Simulation summary

## rhombohedral C in R3̄m, atomically thin sheet, 4 layers
LDA results
cleavage energy: 0.17 J/m²

## monoclinic ordered W₀.₅Mo₀.₅Se₂ in C2/m, atomically thin sheet, 3 layers
PBE+D3(BJ) results
cleavage energy: 0.60 J/m²

## trigonal WSSe in P3̄m1, atomically thin sheet, 2 layers
PET-OMAD-S+D3(BJ) (machine-learned potential) results
cleavage energy: 0.95 J/m²

## rhombohedral BN, atomically thin sheet, 3 layers
LDA results
cleavage energy: 0.16 J/m²

## orthorhombic MoReS₄ in Pmma, atomically thin sheet, 1 layer
PBE+D3(BJ) results
cleavage energy: 0.58 J/m²

## Hf3TiS8 in P2/m, sheet, 1 layer
PBE+D3(BJ) results
cleavage energy: 0.42 J/m²

## 2H-WS2 in P63/mmc, sheet, 2 layers
r²SCAN+rVV10 results
cleavage energy: 0.39 J/m²

## rhombohedral GeSe, atomically thin sheet, 2 layers
rev-vdW-DF2 results
cleavage energy: 0.73 J/m²

## orthorhombic Sb₂Te₃ in Pnma, atomically thin sheet, 1 layer
PBE+D3(BJ) results
cleavage energy: 0.45 J/m²

## In2TeSe in P3m1, sheet, 3 layers
SevenNet-0+D3(BJ) (machine-learned potential) results
cleavage energy: 0.33 J/m²

## HfZrTiSe6 in P312, sheet, 2 layers
PBE+D3(BJ) results
cleavage energy: 0.49 J/m²

## monoclinic HfPtS₂Se₂ in Pm, atomically thin sheet, 1 layer
PET-MAD-S 1.6+D3(BJ) (machine-learned potential) results
cleavage energy: 0.39 J/m²

## 3R-TaS2 in R3m, sheet, 1 layer
PBE+D3(BJ) results
cleavage energy: 0.54 J/m²

## 1T-PtSSe, atomically thin sheet, 4 layers
rev-vdW-DF2 results
cleavage energy: 0.56 J/m²

## monoclinic Zr₂TiSe₆ in C2/m, atomically thin sheet, 1 layer
r²SCAN+D3(BJ) results
cleavage energy: 0.36 J/m²

## monoclinic ordered Sn₀.₅Ge₀.₅Bi₂Te₄ in Cm, atomically thin sheet, 1 layer
r²SCAN+D3(BJ) results
cleavage energy: 0.33 J/m²